Computed values

When Hf4 In5 Mg1 (space group P4/mmm) is calculated with DFT (r2SCAN), the density is 10.1 g/cm3.